r2SCAN meta-GGA gives a Ga atom (bonded to 5 O; 2.76 Å from the defect) at interstitial H (charge -1; as H on metal; nearest metals Ga at 1.6 Å, Ga at 2.0 Å, Ga at 2.8 Å, In at 3.2 Å and In at 3.2 Å) in non-crystalline In-Ga oxide of metal composition In:Ga = 1:1 (remark: such values missed their lab check; a learned potential made the glass; usually not the lowest form at this charge) a ⁷¹Ga quadrupolar coupling constant C_Q of -13.0 MHz and a quadrupole asymmetry parameter η of 0.86.

a collision-limit estimate on r2SCAN-D4//PBE0-D3(BJ) gives the gas-phase reaction Fe(nacnac)3 → Fe(nacnac)2 + nacnac (nacnac: N,N'-dimethyl-2,4-pentanediiminato) (remark: not checked against measurements; the functionals disagree widely; a ground state's spin is unsure) a log10 of the upper limit to the high-pressure-limit rate constant (s⁻¹) at 200 °C of 6.3, a log10 of the upper limit to the high-pressure-limit rate constant (s⁻¹) at 300 °C of 9.5 and a log10 of the upper limit to the high-pressure-limit rate constant (s⁻¹) at 400 °C of 11.8.